DFT results

formula; functional; remark; result
amorphous arsenic-selenium (5 at.% As and 95 at.% Se); r2SCAN with HSE06's shift; "a learned potential made the glass; this method failed a lab check: Tauc gap, between like materials"; calculated band gap energy by the Tauc method 1.586 eV
a-In17Si10.8Sn8.3O63.8; r2SCAN with HSE06's shift; a learned potential made the glass; "calculated band gap energy by the Tauc method 3.021 eV; n (λ = 633 nm) 1.896"